Simulation summary

[rev-vdW-DF2] TiI4(ads) on Al3Ti(110) (Al-term., 7.1 CH3/nm² preadsorbed), simulation cell of 1.4 nm² in the surface plane (remark: the layer has a lower arrangement that the search missed; the search may have missed a lower arrangement of the layer; the layer is metastable): longest Ti–I bond in the adsorbed species = 2.56 Å